Crystal	Case	Theory	Remark	Result
a-In–Ga–Zn–O with cation ratio In:Ga:Zn = 2:1:1	O atom (bonded to 3 In and 1 Ga; to 2 In, 1 Ga and 1 Zn without the defect; 2.79 Å from the defect) at an O vacancy holding two H (charge 0; as two H on metals; the missing O was bonded to 1 In, 1 Ga and 1 Zn; nearest metals Zn at 1.5 Å, Ga at 2.0 Å, In at 2.2 Å, Ga at 2.8 Å and Zn at 3.7 Å)	HSE06 on r²SCAN geometries	such values missed their lab check; a learned potential made the glass	¹⁷O quadrupole coupling C_Q (eQV_zz/h) 5.09 MHz
Sc solute at the Σ5(210)[001] STGB in fcc Cu	solute on the Cu site 1.1 Å away from the interface plane, boundary area of 0.86 nm² per solute atom	DFT-r2SCAN	this method missed its lab check	solute segregation energy, referenced to a substitutional site in bulk Cu (negative values favour segregation) -0.18 eV
wet-etch step in which aqueous F⁻ breaks the Ge-O bond of the GeO2 cluster model Ge(OH)3-OGe(OH)3	associative pathway, 3 additional explicit waters, etchant concentration 1 mol/L	LC-ωPBE-D3(BJ)/SMD//B3LYP-D4	this method missed its lab check	ΔGRC relative to isolated reactants (T = 25 °C) 5.8 kJ/mol; ΔG‡(TS1) vs. separated reactants (Ge–F formation, 25 °C) 24.4 kJ/mol; free energy of the adduct intermediate relative to the isolated reactants at 25 °C 0.1 kJ/mol; ΔG of TS2 vs. separated reactants (Ge–O cleavage, 25 °C) 62.1 kJ/mol; product-complex free energy at 25 °C, referenced to the free reactants 8.9 kJ/mol
gas-phase dissociation AlH(OMe)⁺ → AlH + OCH3⁺ (rearranged)	-	ωB97M-V//ωB97X-D3(BJ)	not checked against measurements	energy of dissociation at 0 K 3.70 eV
gas-phase reaction MoI → Mo + I	-	a collision-limit estimate on ωB97M-V//PBE0-D3(BJ)	not checked against measurements	common logarithm of an upper bound on the high-pressure-limit rate constant in s⁻¹ at 200 °C -13.1; common logarithm of an upper bound on the high-pressure-limit rate constant in s⁻¹ at 300 °C -8.4; common logarithm of an upper bound on the high-pressure-limit rate constant in s⁻¹ at 400 °C -5.0
bare Ru(0001)	reaction C6H15O3Si* + H2 → Si(nPr)(OMe)3 + H* at a full inhibitor layer of trimethoxy(propyl)silane (bound by Si(nPr)(OMe)3 → SiC6H15O3* + ½ H2; 1.9 per nm²), 1.57 nm² cell	r²SCAN+rVV10	this method missed its lab check on layers' densities and losses; a barrierless path may exist; a higher saddle may lie on the way; the adsorbed molecule has a nearly broken bond; the reference surface relaxed to a lower form	activation energy from the adsorbed state 0.00 eV
one Au atom on a perfect InSe monolayer without a substrate	adsorption geometry, 64-atom sheet under periodic boundary conditions	HSE06+rVV10 on r²SCAN+rVV10 geometries	-	HOMO energy relative to the vacuum level on the atom's side -5.04 eV; LUMO level, with the atom-side vacuum level as zero -4.46 eV
vacant Si site near the interface between a pseudomorphic Si0.75Ge0.25 layer and its Si(001) substrate	2.1 Å into the Si0.75Ge0.25 from interface 1, at a site bonded to 4 Si, Fermi level at the VBM of Si0.75Ge0.25, against Si	HISS	one site in one model; a nearby site is lower; a lower state of another sort isn't counted; not checked against measurements	formation energy, charge state +2 4.69 eV; formation energy, charge state +1 4.54 eV; formation energy, charge state 0 4.58 eV
elementary step CHCHCHCCH* → CHCHCH* + CHC* on Si-terminated IrSi(011) (b < a < c setting)	-	rev-vdW-DF2	this method missed its lab check	barrier height from the adsorbed reactant to the transition state 1.32 eV
gas-phase dissociative electron attachment e⁻ + TaCl4(dmp) → TaCl4 + dmp⁻	dmp: 3-dimethylaminopropyl	PBE0-D3(BJ)//ωB97X-D3(BJ)	not checked against measurements	thermodynamic threshold (T = 0 K) 3.23 eV
AlCl3F* → AlCl2F* + Cl* on the Al-terminated RuAl(100) surface	-	RPBE//rev-vdW-DF2	this method puts whole depositions too far uphill	reaction energy relative to isolated adsorbed species, without coadsorbate interactions -0.15 eV
cyclo[CCCH(O)CHCHCH] adsorbed on Mo(321)	-	rev-vdW-DF2	this method missed its lab check	formation energy relative to H2O(g), CH4(g) and H2(g) 4.21 eV
Al2O3 on InP(001) with In termination	mean line of the regular In atoms inside the InP in a stack	PBEsol ΔSCF on HSE06 geometries	one small model of the interface	In 3d binding energy measured from the InP valence-band maximum minus that of gaseous InCl3 measured from the vacuum level -9.26 eV
m-zirconium oxide	O_i–Si_Zr center, q = 0, 3-coordinate O site, point group C1	DFT-r2SCAN	the structure may be metastable in r2SCAN	O–O bond length at the defect 1.454 Å; minimum Si-O bond distance at the defect site 1.655 Å; total magnetic moment (spin contribution) 0 Bohr magnetons
Si–O bond-breaking reaction with two HF in aqueous etching of SiO2, modeled by the Si(OH)2F-OSi(OH)3 cluster	3 additional explicit water molecules, 1 M preassociated etchant, associative pathway	r²SCAN-D4/SMD//B3LYP-D4	this method missed its lab check	ΔGRC relative to isolated reactants (T = 25 °C) 9.4 kJ/mol; G(TS1) − G(separated reactants) for Si–F bond formation with H transfer at 25 °C 30.2 kJ/mol; relative free energy ΔG of the adduct IM1 at 25 °C (separated reactants taken as zero) 11.9 kJ/mol; Gibbs energy ΔG of transition state 2 (transfer of hydrogen) relative to the infinitely separated reactants at 25 °C 25.4 kJ/mol; ΔG(IM2) relative to isolated reactants (adduct, T = 25 °C) 26.4 kJ/mol; product-complex free energy at 25 °C, referenced to the free reactants -4.0 kJ/mol
a regular O atom near the interface of amorphous HfO2 on amorphous InGaZnO4	0.7 Å into the amorphous HfO2 from interface 2, total charge +1, reaction: O-H → H on another O, sought towards the channel's middle	DFT-HSE06	one path at one site in one model; the reactants have a lower arrangement; not checked against measurements	ETS − EIS 0.12 eV; ΔE = E_final − E_initial -0.56 eV